Simulation summary

## Ni$_2$Si (dinickel silicide) in Pnma, No. 62, vacancy-mediated antimony diffusion, starting from Sb on Ni's site and a vacancy of Ni, whose lowest pair has Sb moved to Si's site, axes b < a < c
PBEsol on r2SCAN geometries results
remark: not checked against measurements; the host rearranges differently round the pair and the lone vacancy
solute–vacancy binding energy (positive = attractive): 0.68 eV

## Sc-Al compound ScAl in Pm$\bar{3}$m, No. 221, vacancy-mediated manganese diffusion, on Al's site, paired with a vacancy of Al
r2SCAN results
remark: not checked against measurements
solute–vacancy binding energy (positive = attractive): -0.03 eV

## Mo3Si in Pm-3n, Zr migration by the vacancy mechanism, on Mo's site, paired with a vacancy of Mo
RPBE on r2SCAN geometries results
remark: not checked against measurements
solute–vacancy binding energy (positive = attractive): 0.61 eV

## Ru-Al compound Ru$_2$Al$_3$ in I4/mmm, No. 139, vacancy-mediated hafnium diffusion, on Al's site, paired with a vacancy of Al
PBEsol on r2SCAN geometries results
remark: not checked against measurements; a lower, disordered structure isn't counted
solute–vacancy binding energy (positive = attractive): 0.01 eV

## MoN (molybdenum mononitride) in Pnma, No. 62, vacancy-mediated gallium diffusion, on Mo's site, paired with a vacancy of Mo, axes b < c < a
RPBE on r2SCAN geometries results
remark: not checked against measurements; the perfect host can distort, which makes this less sure; a structure wasn't relaxed in its final electronic state
solute–vacancy binding energy (positive = attractive): 0.65 eV

## Ni-Al compound Ni$_2$Al$_3$ in P$\bar{3}$m1, No. 164, vacancy-mediated silver diffusion, on Al's site, paired with a vacancy of Al
PBEsol on r2SCAN geometries results
remark: not checked against measurements; the host rearranges differently round the pair and the lone vacancy; in the lowest pair an atom of Ni has filled the Al vacancy and left its own site empty
solute–vacancy binding energy (positive = attractive): 0.27 eV

## Ir-Al compound IrAl in Pm$\bar{3}$m, No. 221, vacancy-mediated cadmium diffusion, on Al's site, paired with a vacancy of Al
PBEsol on r2SCAN geometries results
remark: not checked against measurements
solute–vacancy binding energy (positive = attractive): -0.10 eV

## Ti$_2$AlC (titanium aluminum carbide) in P6$_3$/mmc, No. 194, vacancy-mediated bismuth diffusion, on Al's site, paired with a vacancy of Al
r2SCAN results
remark: not checked against measurements
solute–vacancy binding energy (positive = attractive): 0.32 eV

## Nb4N3 in I4/mmm, Os migration by the vacancy mechanism, on Nb's site, paired with a vacancy of Nb
RPBE on r2SCAN geometries results
remark: not checked against measurements
solute–vacancy binding energy (positive = attractive): 0.22 eV

## HfN (hafnium nitride) in Fm$\bar{3}$m, No. 225, vacancy-mediated iron diffusion, on N's site, paired with a vacancy of N
RPBE on r2SCAN geometries results
remark: not checked against measurements
solute–vacancy binding energy (positive = attractive): 0.06 eV

## W2C in P-31m, Hf migration by the vacancy mechanism, on W's site, paired with a vacancy of W
optB86b-vdW on r2SCAN geometries results
remark: not checked against measurements
solute–vacancy binding energy (positive = attractive): 0.08 eV

## PtAl2 in Fm-3m, Ga migration by the vacancy mechanism, on Al's site, paired with a vacancy of Al
PBEsol on r2SCAN geometries results
remark: not checked against measurements
solute–vacancy binding energy (positive = attractive): 0.07 eV